Calculated properties

With r²SCAN, we obtain for N on Si's site near the interface of pseudomorphic Si0.75Ge0.25 on Si(001) (Si0.75Ge0.25 side of interface 1, d = 7.9 Å, NN = 1 Ge + 3 Si) (remark: one site in one model; shallow levels aren't counted) a stable defect charge at EF − EV = 0, with EV that of Si0.75Ge0.25 of 0.00 e and a favored charge state under n-type-limit conditions, EF = EC of Si0.75Ge0.25 of -1 e.